First-principles data

a Si dangling bond (backed by three O) with Al in place of the Si near the interface of SiO2 on Si0.5Ge0.5(001) strained to Si, 3.2 Å into the amorphous SiO2 from interface 2 / DFT-r2SCAN (remark: one site in one model; not checked against measurements) / passivation reaction energy (negative if exothermic) exchanging atoms with fcc Al and Si (Fermi level at mid-gap of Si0.5Ge0.5) -2.09 eV